DFT results

## A-La2O3, Ni_La defect, charge -2, spin 1/2, about C1 symmetry, nucleus: La with 7 O at 2.33 to 2.98 Å, 3.51 Å from the atom with the most spin, mean of 2 alike
r2SCAN on HSE06 geometries results
remark: hardly checked against measurements for such a metal; the isotropic part lacks core polarization
¹³⁹La isotropic hyperfine coupling constant: -6.37 MHz
b(¹³⁹La) (A∥ = a_iso + 2b): 0.60 MHz